Simulation summary

formula  system  functional  remark  result
amorphous phase of In-Ga-Zn-O with 2:3:1 cation stoichiometry  In atom (with a share of the trapped electrons; neighbours O at 2.09, 2.16, 2.27 and 2.50 Å; nearest metal In at 2.92 Å; 1.61 Å from the defect) at an O vacancy holding one H (charge -1; as H on metal; the missing O was bonded to 2 In and 2 Ga; nearest metals In at 1.6 Å, In at 2.1 Å, Ga at 2.2 Å, Ga at 2.3 Å and Zn at 3.4 Å)  HSE06 ΔSCF on r2SCAN geometries  not checked against measurements; a learned potential made the glass; metals trap two of the electrons, and in HSE06 such forms are almost never as stable as charge +1; without the cell's charged background, about 0.2 eV higher per unit of positive charge  ΔEB(In 3d) with respect to the pristine-film In average -0.31 eV
amorphous phase of In-Ga-Zn-O with 2:1:3 cation stoichiometry  In atom (neighbours O at 2.07, 2.14, 2.19 and 2.24 Å; H at 1.89 Å; nearest metal Zn at 2.99 Å; 1.89 Å from the defect) at an O vacancy holding two H (charge +2; as one H on metal and a hydroxyl; the missing O was bonded to 4 In; nearest metals In at 2.2 Å, In at 2.2 Å, In at 2.5 Å, Zn at 3.0 Å and In at 3.1 Å)  HSE06 ΔSCF on r2SCAN geometries  not checked against measurements; a learned potential made the glass; includes a lasting rearrangement of the glass; without the cell's charged background, about 0.2 eV higher per unit of positive charge  ΔEB(In 3d) with respect to the pristine-film In average 0.14 eV
amorphous In-Zn oxide (In:Zn = 1:1)  In atom (with a share of the trapped electrons; neighbours O at 2.13, 2.15, 2.23 and 2.28 Å; nearest metal Zn at 2.61 Å; 4.44 Å from the defect) at interstitial H (charge -1; as a hydroxyl; nearest metals Zn at 2.3 Å, In at 2.5 Å, Zn at 2.5 Å, Zn at 2.7 Å and In at 3.0 Å)  LAK ΔSCF on r2SCAN geometries  not checked against measurements; a learned potential made the glass; it may ionize in a larger cell; metals trap two of the electrons, and in HSE06 such forms are almost never as stable as charge +1; includes a lasting rearrangement of the glass; without the cell's charged background, about 0.2 eV higher per unit of positive charge  ΔEB(In 3d) with respect to the pristine-film In average -0.75 eV
amorphous InGaZnO4 with an amorphous Al2O3 overlayer  In atom (bonded to 1 H at 1.92 Å and 5 O at 2.06 to 2.40 Å; bonded to the added H; 6.3 Å into the amorphous InGaZnO4 from the interface) at an O vacancy with added 2 H (charge +2; 6.8 Å into the amorphous InGaZnO4 from the interface) in a stack  HSE06 ΔSCF  atoms' shifts narrowly missed their lab check; one small model of the interface; includes a wider rearrangement of the stack; atoms move off their sites  ΔBE (In 3d, same atom, with defect minus without) 0.84 eV
amorphous In-Ga-Zn oxide (In:Ga:Zn = 1:4:1)  metal atom (of those within 4 Å) whose 1s level changes most at an O vacancy (charge +2)  HSE06 ΔSCF on r2SCAN geometries  not checked against measurements; a learned potential made the glass; without the cell's charged background, about 0.2 eV higher per unit of positive charge; some sites include a lasting rearrangement of the glass  In 3d BE shift vs. the defect-free film's In mean (average of 5 In sites) 0.34 eV; lower end of the range of In 3d binding-energy shifts ΔEb at 5 In sites (zero at the In mean of the film without defects) -0.08 eV; shift in In 3d core-electron binding energy (ΔCEBE) from the In average of the film without defects, maximum of 5 indium sites 0.78 eV
amorphous In2O3 with an amorphous HfO2 overlayer  In atom (bonded to 5 O at 2.08 to 2.15 Å; 3.3 Å from the defect's centre; 1.4 Å into the amorphous In2O3 from the interface) at an O vacancy with 2 La in place of 2 Hf beside it (charge +2; 1.5 Å into the amorphous HfO2 from the interface) in a stack  PBEsol ΔSCF on HSE06 geometries  atoms' shifts narrowly missed their lab check; one small model of the interface; includes a wider rearrangement of the stack  ΔBE (In 3d, same atom, with defect minus without) 0.26 eV; initial-state contribution to the In 3d core-level shift relative to the same atom without the defect 0.28 eV; final-state contribution to the In 3d core-level shift relative to the same atom without the defect -0.02 eV
amorphous phase of In-Ga-Zn-O with 1:3:2 cation stoichiometry  In atom (neighbours O at 2.08, 2.09, 2.10, 2.13 and 2.22 Å; nearest metal Zn at 3.11 Å), pristine, quenched model 6  LAK ΔSCF on r2SCAN geometries  not checked against measurements; a learned potential made the glass  ΔEB(In 3d) with respect to the pristine-film In average 0.01 eV
amorphous ternary oxide containing indium and zinc in a mole ratio of 1 to 2  metal with a share of the trapped electrons at interstitial H (charge -1; with two electrons trapped on metals)  LAK ΔSCF on r2SCAN geometries  not checked against measurements; a learned potential made the glass; without the cell's charged background, about 0.2 eV higher per unit of positive charge; most sites may ionize in a larger cell; most sites include a lasting rearrangement of the glass; most sites are probably less stable than at charge +1  In 3d BE shift vs. the defect-free film's In mean (average of 32 In sites) -0.39 eV; lower end of the range of In 3d binding-energy shifts ΔEb at 32 In sites (zero at the In mean of the film without defects) -0.98 eV; shift in In 3d core-electron binding energy (ΔCEBE) from the In average of the film without defects, maximum of 32 indium sites 0.30 eV; In 3d BE shift vs. the defect-free film's In mean (average of the 12 sites with 3 O as bonded neighbors) -0.30 eV; In 3d BE shift vs. the defect-free film's In mean (average of the 16 sites with 4 O as bonded neighbors) -0.48 eV; In 3d BE shift vs. the defect-free film's In mean (average of the 4 sites with 5 O as bonded neighbors) -0.34 eV